Task: estimate the optB88-vdW//r2SCAN+rVV10 result for the reaction N-H* + MoO2Cl2 → N-MoO2Cl* + HCl at a full inhibitor layer of pinacolborane (bound by HBpin + H* → BC6H12O2* + H2; 1.7 per nm²) on amorphous Si3N4 film surface with NH2 and NH site densities of 4.3 and 4.3 nm⁻², respectively (1.16 nm² supercell) (remark: not checked against measurements; its edge-sharing tetrahedra may be unusually reactive; one patch of a glass that a learned potential made; the slab has a lower form).
Answer: net reaction energy with reactants and products at infinite separation 0.10 eV

Q: What does optB88-vdW//r2SCAN+rVV10 give for the reaction Hf(NMe2)4 → Hf(NMe2)3* + NMe2* (Hf(NMe2)4 = tetrakis(dimethylamido)hafnium) at a full inhibitor layer of (dimethylamino)trimethylsilane (bound by SiMe3(NMe2) → SiC5H14N* + ½ H2; 2.0 per nm²) on bare W(110) surface (1.48 nm² supercell) (remark: not checked against measurements; other bonds change too; the inhibitors move aside, over an unknown barrier)?
A: The reaction energy with the products still adsorbed, referenced to the separated reactants is 0.93 eV.

Task: estimate the rev-vdW-DF2//r2SCAN+rVV10 result for the reaction O-H* + Ru(PhEt)(Et-chd) → O-Ru(PhEt)(Et-chd·H)* (Ru(PhEt)(Et-chd) = (1-ethyl-1,4-cyclohexadiene)(ethylbenzene)ruthenium) at a full inhibitor layer of (dimethylamino)trimethylsilane (bound by SiMe3(NMe2) + H* → SiC3H9* + C2H7N; 2.8 per nm²) on a-SiO2 (4.1 OH/nm²) (1.45 nm² supercell) (remark: not checked against measurements; a spectator ligand has slipped on or left its metal; one patch of a glass that a learned potential made; the slab has a lower form).
Answer: reaction energy with the products still adsorbed, referenced to the separated reactants 2.46 eV

Task: estimate the r2SCAN+rVV10//rev-vdW-DF2 result for the surface reaction cyclo[CH2CHCHCHCHCH](ads) → C6H6(ads) + H(ads) on Mo(110) (remark: not checked against measurements).
Answer: ΔE_rxn (species adsorbed separately) -0.87 eV

Task: estimate the RPBE//rev-vdW-DF2 result for the reaction dmap* → CH3N(CH3)CH2C(CH3)O* + H* on Ni/Si-terminated NiSi(010) (axes b < a < c) (dmap: 1-dimethylamino-2-propoxide) (remark: not checked against measurements).
Answer: ΔE_rxn (species adsorbed separately) -0.15 eV

Task: estimate the rev-vdW-DF2 result for the reaction cyclo[CH(SiI)CHCHCHCH]* → (Cp)* + SiI* on Co/Si-terminated CoSi(100) (remark: not checked against measurements).
Answer: ΔE_rxn (species adsorbed separately) 0.18 eV

Q: What does RPBE//rev-vdW-DF2 give for the AlH(CH3)2Cl* → Al(CH3)2Cl* + H* step on the Al-terminated γ-TiAl(110) slab (remark: this method puts whole depositions too far uphill; a bond is so stretched that an adsorbate may be little more than its pieces)?
A: The ΔE_rxn (species adsorbed separately) is -0.55 eV.

Task: estimate the rev-vdW-DF2 result for the reaction AlH2Cl* → AlH2* + Cl* on Ru(0001) (remark: this method puts whole depositions too far uphill).
Answer: ΔE_rxn (species adsorbed separately) 0.29 eV

Q: What does rev-vdW-DF2 give for the fragmentation of adsorbed CH2NH2 into CH2 and NH2 adspecies on Al-terminated RuAl(100) (remark: not checked against measurements)?
A: The ΔE_rxn (species adsorbed separately) is -0.17 eV.

Q: What does RPBE//rev-vdW-DF2 give for the decomposition of surface-bound CCHCH2CCCH2CH2CHO to surface-bound CCHCH2CCCH2CH2CO and hydrogen adatom on Ir(211) (remark: not checked against measurements)?
A: The ΔE_rxn (species adsorbed separately) is -0.81 eV.

Task: estimate the optB88-vdW//rev-vdW-DF2 result for *CH2OH → *CHOH + *H on C54-TiSi2(111) (Si-terminated) (remark: not checked against measurements).
Answer: ΔE_rxn (species adsorbed separately) 0.47 eV

Task: estimate the rev-vdW-DF2 result for the reaction CH3CH* → CH3C* + H* on Rh(211) (remark: not checked against measurements).
Answer: ΔE_rxn (species adsorbed separately) -0.59 eV